According to HSE06 on r2SCAN geometries, an In atom (bonded to 6 O; 3.93 Å from the defect) at an O vacancy holding one H (charge +1; as H on metal; the missing O was bonded to 1 In and 2 Zn; nearest metals Zn at 1.8 Å, In at 2.2 Å, Zn at 2.3 Å, In at 2.8 Å and Ga at 3.1 Å) in InGaZnO4 quenched into the amorphous state at 270 K ps⁻¹ (remark: such values missed their lab check, which had only other elements; a learned potential made the glass; includes a lasting rearrangement of the glass) has a ¹¹⁵In quadrupolar coupling constant C_Q of -226 MHz. According to LDA, Hf0.5Zr0.5O2 (polar orthorhombic, Pca2_1) co-doped with Y on 12.5% and Ge on 6.25% of cation sites, with charge-compensating vacancies on 3.12% of the O sublattice (no applied stress, one SQS realization with cell contents Hf13Zr13Y4Ge2O62) has a one third of the trace of the static dielectric tensor at fixed strain of 27.8, a static relative permittivity εr along the long axis a at constant strain of 20.7, a static dielectric constant along b at fixed strain of 25.4 and a low-frequency dielectric constant along [001], the polar axis, at constant strain of 37.3.